crystal	space group	case	method	Θ$_D$ (elastic) [K]
SrY$_2$Se$_2$S$_2$	P2/m	superlattice with 1/1 periodicity	PET-MAD-S 1.6+D3(BJ) (machine-learned potential)	298.1
indium gallium phosphide InGaP$_2$	P3m1	superlattice with 2/2 periodicity	MACE-MPA-0+D3(BJ) (machine-learned potential)	318.7
LaCePt8	P4/mmm	1 + 1 superlattice	GGA-PBEsol	168.0
francium cadmium arsenide FrCdAs	P$\bar{6}$m2	-	GGA-PBEsol	157.4
Mg-La-Sm-Cu compound Mg$_2$LaSmCu$_4$	P$\bar{6}$m2	superlattice with 1/1 periodicity	SevenNet-0 (machine-learned potential)	241.3
Mn2FeIr2CoAlGa	Pmm2	1 + 1 superlattice	PET-OMat-S (machine-learned potential)	391.9
Eu$_2$Zn$_2$SiGe	P$\bar{6}$m2	superlattice with 1/1 periodicity	MACE-MPA-0 (machine-learned potential)	264.2
MoPdPt	Cmmm	1 + 1 superlattice	HSE	375.2
Ta$_4$Pt$_4$SiGe$_3$	Pm	-	PET-OMAD-S (machine-learned potential)	222.2
Co-Pt-Cu compound Co$_2$PtCu$_3$	Amm2	-	EAM (force field)	314.9
BaSrGaNbO6	F-43m	1 + 1 superlattice	SevenNet-0 (machine-learned potential)	493.5
Mg-Pd-Au compound Mg$_2$Pd$_3$Au$_3$	Pmm2	superlattice with 1/1 periodicity	PET-OMat-S (machine-learned potential)	222.2